Computed values

formula	method	shortest C–Rh bond length between adsorbate and surface [Å]	length of the longest C-H bond within the adsorbed species [Å]	longest C–C bond in the adsorbed species [Å]
CH2CHCH on the (111) surface of rhodium	rev-vdW-DF2	2.03	1.10	1.46